{"formula": "Ti(NH)Cl4* → Ti(NH)Cl3* + Cl* on N/Ti-terminated TiN(100)", "xc": "optB88-vdW//rev-vdW-DF2", "remark": "the same calculation in rev-vdW-DF2 missed its lab check", "forward barrier E_a,fwd, referenced to the adsorbed reactant [eV]": 0.50}
{"formula": "amorphous Si3N4 film surface with NH2 and NH site densities of 4.3 and 4.3 nm⁻², respectively", "case": "reaction N-H* + HfCp(NMe2)3 → N-Hf(C5H5)(NMe2)2* + HNMe2 (HfCp(NMe2)3 = (cyclopentadienyl)tris(dimethylamido)hafnium) at a full inhibitor layer of methanesulfonic acid (bound by MeSO3H + NH2* → CH3SO3* + NH3; 3.4 per nm²), less one molecule per cell,, supercell area 1.16 nm², p_gas = 10 Pa", "xc": "transition-state theory on HSE06-D3(BJ)//r2SCAN+rVV10", "remark": "not checked against measurements; a spectator ligand has slipped on or left its metal; its edge-sharing tetrahedra may be unusually reactive; no saddle was found; one patch of a glass that a learned potential made; the products lie above the transition state; the slab has a lower form; with estimated vibrations", "common logarithm of the net per-site reaction rate in s⁻¹ at 150 °C, competition from other reactions ignored": -16.8, "common logarithm of the net per-site reaction rate in s⁻¹ at 250 °C, competition from other reactions ignored": -14.4, "common logarithm of the net per-site reaction rate in s⁻¹ at 350 °C, competition from other reactions ignored": -12.8}
{"formula": "fluorosilicate glass (SiOF) with 7% F (modelled as Si36F8O68)", "case": "reaction Si-O + HF → Si-F + H-O of one molecule with one Si-O bond, mean over 3 typical bonds", "xc": "r2SCAN+rVV10", "remark": "this method missed its lab check on reaction energies; the glass is a bond-switching model", "reaction energy relative to the gas-phase molecule and the pristine glass (negative = exothermic) [eV]": -0.12}
{"formula": "perovskite BaTiO3 with 2 Al for Ti and 1 O vacancy in 8 formula units", "case": "lowest arrangement found, stress-free, space group P4mm, pseudocubic axes a ≤ b ≤ c", "xc": "PBEsol on r2SCAN+rVV10 geometries", "remark": "this method missed its lab check", "ε_∞,aa": 5.73, "relative permittivity at optical frequencies for E ∥ b": 5.73, "high-frequency dielectric constant along c": 5.23}
{"formula": "V_O + N near the interface of a-SiO2 on a-InGaZnO4", "case": "0.8 Å from interface 1 on the amorphous InGaZnO4 side", "xc": "hybrid DFT (HSE06)", "remark": "one site in one model", "total spin moment in charge state +2 [Bohr magnetons]": 1, "d_min of the N atom (bond to O, q = +2) [Å]": 1.302, "IAO atomic charge of N for the defect in charge state +2 [e]": -0.27, "highest Hirshfeld atomic spin density, on N, q = +2 [Bohr magnetons]": 0.57}
{"formula": "gas-phase reaction TiCp(OMe)3 + H2O → Ti(OH)(OMe)3 + CpH", "xc": "PBE0-D3(BJ)", "size of the imaginary frequency along the reaction coordinate at the transition state [cm^-1]": 962, "r‡(O···H), breaking [Å]": 1.337, "r‡(Ti···C), breaking [Å]": 3.647, "forming C-H bond length in the transition state [Å]": 1.308, "forming Ti-O bond length in the transition state [Å]": 1.955}
{"formula": "amorphous HfO2 with 6.7 OH/nm²", "case": "(cyclopentadienyl)tris(dimethylamido)hafnium adsorbed on a full inhibitor layer of butylamine (bound by BuNH2 + OH* → C4H10N* + H2O; 4.2 per nm²), supercell area 1.19 nm², p_gas = 10 Pa", "xc": "transition-state theory on optB88-vdW//r2SCAN+rVV10", "remark": "not checked against measurements; one patch of a glass that a learned potential made; with estimated vibrations", "lg θ_eq for molecular adsorption at 250 °C, with no reactions considered": -5.3}
{"formula": "Rh", "sg": "Fm-3m, No. 225", "case": "freestanding (100) thin film (t = 1.14 nm), 6-atomic-layer-thick film", "xc": "RPBE on rescaled r2SCAN geometries", "remark": "this method missed its lab check on elements' work functions", "electron work function [eV]": 4.88}
{"formula": "O_i defect in amorphous In-Ga-Zn oxide, cation ratio In:Ga:Zn = 1:3:6", "case": "charge -2, as an oxide ion, with O bonded to Ga at 1.93 Å, Zn at 2.02 Å, Zn at 2.03 Å, Zn at 2.22 Å", "xc": "DFT (r2SCAN)", "remark": "a learned potential made the glass", "highest harmonic frequency from a partial Hessian of the defect atoms only [cm^-1]": 496, "net Bader charge of that oxygen atom [e]": -1.32}
{"formula": "aqueous [Pd(C2H4NO2)(H2O)2]⁺", "case": "square planar, singlet, ligand bound by 1 amine N and 1 carboxyl O; ligand, in any protonation state: glycinate", "xc": "ωB97M-V/SMD//B3LYP-D4 with no outer waters", "remark": "a structure keeps a stray imaginary mode", "Pd-O(carboxyl) bond order (Wiberg)": 0.42, "Pd–N(amino) WBI": 0.48, "min. Pd–O(aqua) Wiberg bond order (WBO)": 0.25, "maximum Pd–OH₂ Wiberg bond index": 0.26}
{"formula": "•Si≡Si_3 centre near the interface of Si(001)/SiO2/Al:HfO2", "case": "0.7 Å into the silicon from its upper (001) interface with SiO2 (interface 1)", "xc": "HISS", "remark": "one site in one model; the same calculation in HSE06 failed its lab check", "thermodynamic transition level ε(+1/0) relative to the Si valence band maximum [eV]": 0.12, "thermodynamic transition level ε(0/-1) relative to the Si valence band maximum [eV]": 1.19}
{"formula": "TiCl4 adsorbed at the hydroxylated (111) facet of bixbyite-structured Y2O3 bearing 3.1 bridging OH groups per nm²", "case": "not dissociated, surface concentration 0.52E14 cm-2", "xc": "r2SCAN+rVV10", "remark": "at best metastable, as a reacted form is lower in r2SCAN+rVV10", "minimum Cl-Y distance between adsorbate Cl and surface Y [Å]": 2.86, "minimum Ti-O distance between adsorbate Ti and surface O [Å]": 1.74, "O-H(surf)···Cl hydrogen bond length (shortest, H···Cl) [Å]": 2.38, "largest-magnitude change in Ti-Cl bond length on adsorption (signed) [Å]": 0.316}
{"formula": "MgO", "sg": "Fm-3m", "case": "recoiling O atom, bonded to 6 Mg, 184-atom cell at 0 K, kicked along [-0.73 -0.14 -1], 37° from pointing at a bonded neighbour, on a line that passes 0.6 Å from the O atom 2.9 Å ahead", "xc": "r2SCAN molecular dynamics", "remark": "this method missed its lab check in oxides; from the kinematics of one head-on collision with a free atom", "kinematic threshold energy E_th of incident H ions for any lasting lattice damage [eV]": 117, "kinematic threshold energy E_th of incident He ions for any lasting lattice damage [eV]": 40.6, "kinematic threshold energy E_th of incident B ions for any lasting lattice damage [eV]": 27.0, "kinematic threshold energy E_th of incident F ions for any lasting lattice damage [eV]": 26.2, "kinematic threshold energy E_th of incident Ar ions for any lasting lattice damage [eV]": 31.8, "kinematic threshold energy E_th of incident As ions for any lasting lattice damage [eV]": 44.8}
{"formula": "adsorbed Rh(CO)2 on Al/Rh-terminated RhAl(110)", "xc": "r2SCAN+rVV10//rev-vdW-DF2", "remark": "the same calculation in rev-vdW-DF2 missed its lab check", "formation energy relative to Rh(s), CH4(g), H2O(g) and H2(g) [eV]": 2.59}
{"formula": "BaPtCd2", "sg": "Cmcm, No. 63", "case": "DFT-r2SCAN optimised structure, a_0 < c_0 < b_0", "xc": "PBEsol + Boltzmann transport with a constant relaxation time", "remark": "the same calculation in r2SCAN missed its lab check on Hall coefficients for a constant mean free path; a component's sign depends on the scattering that is assumed; so anisotropic that a polycrystal's value can lie far from the mean", "initial slope dρ_H/dB of the ordinary Hall resistivity for B ∥ a at 295 K (negative if electron-like) [×10⁻¹⁰ m³/C]": 3.03, "ordinary R_H (B ∥ b, B → 0, 295 K) [×10⁻¹⁰ m³/C]": 3.50, "ordinary part of the weak-field Hall coefficient at 295 K for H//c (R_H < 0 if electron-like) [×10⁻¹⁰ m³/C]": -0.593, "ordinary ⟨R_H⟩ (295 K, B → 0, orientation average) [×10⁻¹⁰ m³/C]": 1.98}
{"formula": "reaction Pt(CO)2(OH2)(g) + e⁻ → Pt(CO)2⁺(g) + H2O(g) + 2e⁻", "xc": "ωB97M-V//ωB97X-D3(BJ)", "remark": "not checked against measurements", "thermodynamic threshold (T = 0 K) [eV]": 8.80}
{"formula": "rutile TiO2", "case": "(111) film strained 25% of the way to the lattice of MoO2, space group C2/c, the ideal rutile cell's axes a ≤ b, single domain at 0 K and fixed strain", "xc": "r2SCAN+rVV10 with PBEsol's Born charges and ε∞", "remark": "this method missed its lab check; undoped rutile TiO2 comes out much too soft", "minimum eigenvalue of the total (electronic + ionic) dielectric tensor": 163, "intermediate principal static relative permittivity": 174, "largest principal component of the total (electronic + ionic) static dielectric tensor": 337}
{"formula": "clean (0001) face of Al2O3 in the alpha phase", "case": "surface Al atom (bonded to 3 O, and to Cl of the adsorbate; 0.6 Å above the adsorbate-free surface's top heavy atom; one of 2 alike) beside reacted SiH2Cl2 (split into SiH2 (on O) and 2 × Cl (on Al)), at a coverage of 0.73/nm²", "xc": "r2SCAN ΔSCF on r2SCAN+rVV10 geometries", "remark": "its lab check passed, but had no case like this; its calibration, in a metal, may not carry over; other products may be lower", "binding energy E_b of the aluminum 2p3/2 level with respect to the vacuum level of the surface without adsorbates (calibrated to one measured line) [eV]": 78.47}
{"formula": "amorphous In-Ga-Zn-O (In:Ga:Zn = 10:1:1)", "case": "O atom (bonded to 4 In; 3.83 Å from the defect) at interstitial H (charge -1; as a hydroxyl; nearest metals Ga at 2.4 Å, In at 2.8 Å, In at 3.0 Å, In at 3.1 Å and In at 3.1 Å)", "xc": "DFT (r2SCAN)", "remark": "such values missed their lab check; a learned potential made the glass; metals trap two of the electrons, and in HSE06 such forms are almost never as stable as charge +1; includes a lasting rearrangement of the glass", "¹⁷O quadrupole coupling C_Q (eQV_zz/h) [MHz]": 2.29, "EFG asymmetry parameter η": 0.73}
{"formula": "the Σ3 (44-5)/(-2-27)[1-10] asymmetric tilt grain boundary in fcc Cu", "xc": "RPBE", "remark": "the same calculation in r2SCAN missed its lab check", "σ_GB (grain boundary energy) [J/m²]": 0.553}
{"formula": "4H-SiC", "sg": "P6_3mc, No. 186", "case": "As_Si–N_C pair, polytype 4H, defect charge 0, positions: Si (4-fold C coordination, 1.88-1.89 Å) and C (4-fold Si coordination, 1.88-1.90 Å)", "xc": "DFT (r2SCAN)", "remark": "such values missed their lab check; the frozen core may make Si's shifts 10 to 20% too large", "initial-state Si 2p core-level binding-energy shift relative to the perfect crystal, averaged over 2 atoms 2.2 Å from the defect center [eV]": 0.24, "Si 2p binding energy shift relative to defect-free bulk in the initial-state approximation (single atom 2.3 Å from the defect centre) [eV]": 0.06, "initial-state Si 2p core-level binding-energy shift relative to the perfect crystal, averaged over 2 atoms 3.3 Å from the defect center [eV]": 0.06, "initial-state Si 2p core-level binding-energy shift relative to the perfect crystal, averaged over 2 atoms 4.2 Å from the defect center [eV]": -0.04}
{"formula": "GaAs", "sg": "F-43m, No. 216", "case": "As recoil, primary knock-on atom with 4 bonds to Ga, directed along [1 0.08 0.09], 55° from head-on with a bonded neighbor, aimed 1.5 Å wide of the Ga atom 4.5 Å ahead, 144-atom system at 0 K", "xc": "r2SCAN molecular dynamics", "greatest distance of the primary recoil atom from its original site for an initial kinetic energy of 6.91 eV [Å]": 1.63, "greatest distance of the primary recoil atom from its original site for an initial kinetic energy of 8.29 eV [Å]": 1.97, "greatest distance of the primary recoil atom from its original site for an initial kinetic energy of 9.95 eV [Å]": 2.49, "greatest distance of the primary recoil atom from its original site for an initial kinetic energy of 11.9 eV [Å]": 2.96, "greatest distance of the primary recoil atom from its original site for an initial kinetic energy of 13.1 eV [Å]": 3.16, "greatest distance of the primary recoil atom from its original site for an initial kinetic energy of 14.3 eV [Å]": 5.21}
{"formula": "adsorbed cyclo[CH2CH2CH2CHCH] on the Si-terminated tetragonal MoSi2(112) surface", "xc": "optB88-vdW//rev-vdW-DF2", "remark": "the same calculation in rev-vdW-DF2 missed its lab check", "adsorption energy E_ads (negative = bound) [eV]": -1.39, "formation energy ΔE_f with respect to gaseous CH4 and H2 [eV]": 3.41}
{"formula": "an isolated pair of neutral Ti and Tc atoms", "case": "lowest electronic state found, head-on collision, by centre-of-mass energy", "xc": "scalar-relativistic PBE0", "remark": "not checked against measurements", "distance of closest approach r_0 at E = 1 eV [Å]": 1.494, "distance of closest approach r_0 at E = 3 eV [Å]": 1.448, "distance of closest approach r_0 at E = 10 eV [Å]": 1.347, "distance of closest approach r_0 at E = 30 eV [Å]": 1.201, "distance of closest approach r_0 at E = 100 eV [Å]": 0.994, "distance of closest approach r_0 at E = 300 eV [Å]": 0.797}
{"formula": "AlMe3 adsorbed on hydroxylated wurtzite ZnO(0001), with 5.6 bridging OH per nm²", "case": "not dissociated, surface concentration 0.92E14 cm-2", "xc": "RPBE-D3//r2SCAN+rVV10", "remark": "not checked against measurements; partly dissociated, with a bond stretched by over 18%; the slab has an unscreened polarization field; counts from the monomer, though the vapour can be largely dimers; at best metastable, as a reacted form is lower in r2SCAN+rVV10; a bond of the surface opens", "adsorption energy (negative if bound) [eV]": -2.37}
{"formula": "a 6-atom Al cluster on graphene", "case": "unreacted with the surface", "xc": "DFT (PBEsol)", "remark": "the same calculation in r2SCAN+rVV10 missed its lab check", "energy of the heaped or upright form less the flat-lying form [eV]": -0.87}
{"formula": "cyclo[CH(CH2CH3)CH2CH2CH2CH2]/δ-Ni2Si(100), Ni-terminated (axes b < a < c)", "xc": "optB88-vdW//rev-vdW-DF2", "remark": "the same calculation in rev-vdW-DF2 missed its lab check", "adsorption energy E_ads (negative = bound) [eV]": -0.99, "formation energy ΔE_f with respect to gaseous CH4 and H2 [eV]": 3.66}
{"formula": "the gas-phase dissociative ionization e⁻ + GaCl3(PH3) → GaCl2(PH3) + Cl⁺ + 2 e⁻", "xc": "r2SCAN-D4//ωB97X-D3(BJ)", "remark": "not checked against measurements", "thermodynamic threshold (T = 0 K) [eV]": 17.30}
{"formula": "ZnInGaO4", "sg": "R3m, No. 160", "case": "Au_In center", "xc": "hybrid DFT (HSE06)", "Au–O nearest-neighbour bond length for charge -1 [Å]": 2.20, "off-centre displacement of the Au atom at charge -1 [Å]": 0.05}
{"formula": "isolated neutral F–Ti diatomic system", "case": "lowest state found, referenced to the free atoms", "xc": "scalar-relativistic Hartree-Fock", "remark": "not checked against measurements", "pair potential V(r) at r = 0.125 Å [eV]": 9898.3, "pair potential V(r) at r = 0.15 Å [eV]": 7232.8, "pair potential V(r) at r = 0.2 Å [eV]": 4173.0, "pair potential V(r) at r = 0.25 Å [eV]": 2598.8, "pair potential V(r) at r = 0.3 Å [eV]": 1728.3, "pair potential V(r) at r = 0.35 Å [eV]": 1215.4}
{"formula": "Al substituted for Ti at the (113) twin boundary in TiSi2 (C54 structure)", "case": "1.4 nm⁻² solute, setting a < b < c", "xc": "DFT (PBEsol)", "remark": "not checked against measurements", "energy of segregation from the same kind of site in bulk TiSi2 to the most stable site (negative if bound) [eV]": -1.33}
{"formula": "bond scission of adsorbed CCHCH2CHCCHCH2CO that gives CCHCH2CHCCCH2CO* and H* on iridium (111)", "xc": "RPBE//rev-vdW-DF2", "remark": "not checked against measurements", "energy change of the surface reaction, each species adsorbed on its own [eV]": -0.19}